Calculated properties

At the r²SCAN level, RbKH<sub>2</sub>Cl<sub>4</sub> (space group I422, #97) shows an electron density-of-states effective mass of 0.44 m₀, an effective density of states at the conduction band edge at 300 K of 7.2e+18 cm⁻³, a spacing of the two lowest CBs of 1.28 eV, an effective mass (holes) of 1.9 m₀, an effective hole mass for density of states calculations of 9.5 m₀ and a valence band effective density of states N<sub>v</sub> at 300 K of 7.4e+20 cm⁻³.
At the r2SCAN+U+rVV10 level, Ag<sub>2</sub>Mn<sub>3</sub>Br<sub>8</sub> (space group R-3m, #166) shows an electron density-of-states effective mass of 0.30 m₀, an effective density of states at the conduction band edge at 300 K of 4.1e+18 cm⁻³, a gap to the next-higher conduction band in the same spin channel of 0.22 eV, an effective mass (holes) of 3.0 m₀, an effective hole mass for density of states calculations of 4.7 m₀ and a valence band effective density of states N<sub>v</sub> at 300 K of 2.6e+20 cm⁻³.
According to r²SCAN, BaLa2In2O7 (space group P42/mnm) has an electron density-of-states effective mass of 0.44 m₀, an effective density of states at the conduction band edge at 300 K of 7.4e+18 cm⁻³, a spacing of the two lowest CBs of 0.05 eV, an effective mass (holes) of 0.97 m₀, an effective hole mass for density of states calculations of 2.6 m₀ and a valence band effective density of states N<sub>v</sub> at 300 K of 1.1e+20 cm⁻³.
According to r2SCAN+U, CoMn<sub>2</sub>(PO<sub>4</sub>)<sub>3</sub> (space group P-1, #2) has an electron density-of-states effective mass of 2.0 m₀, an effective density of states at the conduction band edge at 300 K of 7.3e+19 cm⁻³, a gap to the next-higher conduction band in the same spin channel of 0.21 eV, an energy offset to the CBM of the other spin channel of 0.02 eV, an effective mass (holes) of 2.4 m₀ and an effective hole mass for density of states calculations of 2.2 m₀.
According to r²SCAN, Rb<sub>2</sub>ZnSn (space group Cmcm, #63) has an electron density-of-states effective mass of 1.1 m₀, an effective density of states at the conduction band edge at 300 K of 2.8e+19 cm⁻³, a spacing of the two lowest CBs of 0.29 eV, an effective mass (holes) of 1.2 m₀, an effective hole mass for density of states calculations of 1.5 m₀ and a valence band effective density of states N<sub>v</sub> at 300 K of 4.4e+19 cm⁻³.
According to r²SCAN, Li<sub>6</sub>AmO<sub>6</sub> (space group R-3m, #166) has an electron density-of-states effective mass of 23 m₀, an effective density of states at the conduction band edge at 300 K of 2.7e+21 cm⁻³, a gap to the next-higher conduction band in the same spin channel of 0.95 eV, an effective mass (holes) of 30 m₀, an effective hole mass for density of states calculations of 15 m₀ and a valence band effective density of states N<sub>v</sub> at 300 K of 1.5e+21 cm⁻³.
According to r²SCAN, GdGeSbO<sub>6</sub> (space group P312, #149) has an electron density-of-states effective mass of 0.26 m₀, an effective density of states at the conduction band edge at 300 K of 3.3e+18 cm⁻³, a gap to the next-higher conduction band in the same spin channel of 2.49 eV, an energy offset to the CBM of the other spin channel of 0.11 eV, an effective mass (holes) of 4.3 m₀ and an effective hole mass for density of states calculations of 11 m₀.
According to r²SCAN, HgGaAlS<sub>4</sub> (space group I-4, #82) has an electron density-of-states effective mass of 0.24 m₀, an effective density of states at the conduction band edge at 300 K of 3e+18 cm⁻³, a spacing of the two lowest CBs of 1.86 eV, an effective mass (holes) of 1.8 m₀, an effective hole mass for density of states calculations of 6.0 m₀ and a valence band effective density of states N<sub>v</sub> at 300 K of 3.7e+20 cm⁻³.
According to r2SCAN+U, CuMnO<sub>3</sub> (space group P-1, #2) has an electron density-of-states effective mass of 1.0 m₀, an effective density of states at the conduction band edge at 300 K of 2.5e+19 cm⁻³, a gap to the next-higher conduction band in the same spin channel of 0.53 eV, an energy offset to the CBM of the other spin channel of 1.91 eV, an effective mass (holes) of 2.3 m₀ and an effective hole mass for density of states calculations of 3.3 m₀.
According to r2SCAN+U, Mg<sub>30</sub>CoTiO<sub>32</sub> (space group P4/mmm, #123) has an electron density-of-states effective mass of 11 m₀, an effective density of states at the conduction band edge at 300 K of 9.2e+20 cm⁻³, a gap to the next-higher conduction band in the same spin channel of 0.00 eV, an energy offset to the CBM of the other spin channel of 0.58 eV, an effective hole mass for density of states calculations of 15 m₀ and a valence band effective density of states N<sub>v</sub> at 300 K of 1.4e+21 cm⁻³.
According to r2SCAN+U, Ag<sub>2</sub>FeGaO<sub>4</sub> (space group P-3m1, #164) has an electron density-of-states effective mass of 0.48 m₀, an effective density of states at the conduction band edge at 300 K of 8.4e+18 cm⁻³, a gap to the next-higher conduction band in the same spin channel of 0.37 eV, an effective mass (holes) of 3.8 m₀, an effective hole mass for density of states calculations of 8.2 m₀ and a valence band effective density of states N<sub>v</sub> at 300 K of 5.9e+20 cm⁻³.
At the r²SCAN level, RbSF5 (space group Pnma) shows an electron density-of-states effective mass of 1.5 m₀, an effective density of states at the conduction band edge at 300 K of 4.7e+19 cm⁻³, a spacing of the two lowest CBs of 0.39 eV, an effective mass (holes) of 13 m₀, an effective hole mass for density of states calculations of 11 m₀ and a valence band effective density of states N<sub>v</sub> at 300 K of 9.6e+20 cm⁻³.
At the r2SCAN+rVV10 level, Ga<sub>2</sub>GeBr<sub>8</sub> (space group C2/m, #12) shows an electron density-of-states effective mass of 1.3 m₀, an effective density of states at the conduction band edge at 300 K of 3.8e+19 cm⁻³, a spacing of the two lowest CBs of 0.43 eV, an effective mass (holes) of 2.6 m₀, an effective hole mass for density of states calculations of 3.8 m₀ and a valence band effective density of states N<sub>v</sub> at 300 K of 1.8e+20 cm⁻³.
At the r²SCAN level, LiNdP<sub>4</sub>N<sub>8</sub> (space group Pnma, #62) shows an electron density-of-states effective mass of 2.9 m₀, an effective density of states at the conduction band edge at 300 K of 1.3e+20 cm⁻³, a spacing of the two lowest CBs of 0.00 eV, an effective mass (holes) of 3.9 m₀, an effective hole mass for density of states calculations of 6.4 m₀ and a valence band effective density of states N<sub>v</sub> at 300 K of 4e+20 cm⁻³.
According to r²SCAN, cubic NaNbO<sub>3</sub> has an electron density-of-states effective mass of 2.3 m₀, an effective density of states at the conduction band edge at 300 K of 9e+19 cm⁻³, a spacing of the two lowest CBs of 0.00 eV, an effective mass (holes) of 1.9 m₀, an effective hole mass for density of states calculations of 9.1 m₀ and a valence band effective density of states N<sub>v</sub> at 300 K of 6.9e+20 cm⁻³.
According to r²SCAN, La(CN<sub>2</sub>)F (space group Cmcm, #63) has an electron density-of-states effective mass of 0.96 m₀, an effective density of states at the conduction band edge at 300 K of 2.4e+19 cm⁻³, a spacing of the two lowest CBs of 0.72 eV, an effective mass (holes) of 0.89 m₀, an effective hole mass for density of states calculations of 1.0 m₀ and a valence band effective density of states N<sub>v</sub> at 300 K of 2.6e+19 cm⁻³.